ωB97M-V with measured sublimation enthalpies run on reaction Pt(CH3)3Cp(g) → Pt(s) + 4 C2H2(g) + 3 H2(g) (remark: this method missed its lab check) finished: reaction enthalpy ΔH at T = 298 K = 7.14 eV
rev-vdW-DF2 run on α-cristobalite SiO2(101) with a single-silanol density of 4.9 nm⁻², band of the O-H stretch of weakly hydrogen-bonded OH bonded to Si (one mode per cell) at the reacting site after the step O-H* + SiMe3(NEt2) → O-SiMe2(NEt2)* + CH4, 1.6 nm² supercell (remark: the product may have lower forms) finished: avg. bond length (stretching bonds) = 0.979 angstrom